Calculated properties

bare TiN(100), surface Ti atom (bonded to 6 N; 2.2 Å below the surface's top heavy atom; one of 13 alike) / RPBE ΔSCF on r2SCAN+rVV10 geometries (remark: its lab check passed, but had no case like this) / E_B(Ti 2p3/2) − E_B(substrate Ti 2p3/2): -0.15 eV
clean (001)-oriented C54 TiSi2 surface, surface Ti atom (bonded to H and 8 Si, and to C and In of the adsorbate; level with the adsorbate-free surface's top heavy atom) beside reacted InMe3 (split into C2H6In (on Si and Ti) and CH3 (on Si)), adsorbed at a surface density of 0.64 × 10¹⁴ per cm² / r2SCAN ΔSCF on r2SCAN+rVV10 geometries (remark: its lab check passed, but had no case like this; the thin slab distorts; the surface is metastable, as it has a lower form; other products may be lower) / E_B(Ti 2p3/2) − E_B(substrate Ti 2p3/2): 0.68 eV / Ti 2p3/2 CLS in the initial-state approximation, relative to the substrate peak: 1.07 eV / ΔBE_final(Ti 2p3/2) vs. substrate peak: -0.39 eV